DFT results

According to GGA-PBE, the (100) surface of SrCu2O3 (Pmmn) (8.0 Å film) has an electron affinity of 4.21 eV. According to r²SCAN, the (11-20) surface of InScO3 (R3c, #161) (10.8 Å thick) has an electron affinity of 4.26 eV. According to GGA-PBEsol, the (100) surface of SnGeSi (C2/m) (12.4 Å film, hydrogen-capped) has an electron affinity of 3.98 eV. At the PBE+D3(BJ) level, a two-dimensional crystal of ordered Hf0.5Zr0.5Se2 (C2/m, #12) (number of layers: 1) shows an electron affinity of 5.09 eV. According to HSE03, the (11-20) surface of wurtzite BeSe (P6_3mc, #186) (14.6 Å thick) has an electron affinity of 2.62 eV. According to r²SCAN, the (110) surface of B1 PbS (12.5 Å thick) has an electron affinity of 3.31 eV. Measurements on PbS (Fm-3m) find an electron affinity of 4.6 eV (300 K). At the HSE level, a sheet of GeSSe (remark: doubtful) shows an electron affinity of 5.25 eV. At the r²SCAN level, the (11-20) surface of ordered Cd0.5Zn0.5S (R3m, #160) (11.8 Å thick) shows an electron affinity of 3.95 eV. At the DFT-LDA level, the (010) surface of InGa4As3Sb2 (Cm) (8.4 Å film) shows an electron affinity of 4.05 eV. According to DFT-LDA, a sheet of Cr2I2ClBr3 (remark: doubtful) has an electron affinity of 4.95 eV. According to GGA-PBE, a two-dimensional crystal of Bi2Te3 (R-3m, #166) (number of layers: 1) has an electron affinity of 4.31 eV. When Bi2Te3 (R-3m) is measured, the electron affinity is 5.2 eV. At the rev-vdW-DF2 level, a two-dimensional crystal of Mo3Se5Te (Cm, #8) (number of layers: 1) (remark: doubtful) shows an electron affinity of 3.83 eV.